Formula, System, Theory, Remark, Reaction energy (from the separated reactants to the adsorbed products) [eV]
bare TiN(100), "reaction Ru(EtCp)2 → C14H17Ru* + H* (by C-H scission, on the surface's metal atoms; Ru(EtCp)2 = bis(ethylcyclopentadienyl)ruthenium) at a full inhibitor layer of benzaldehyde (bound by benzaldehyde → benzaldehyde*; 2.2 per nm²), less one molecule per cell,, 1.78 nm² cell", rev-vdW-DF2//r²SCAN+rVV10, not checked against measurements; its electronic state is in doubt; other bonds change too, -0.32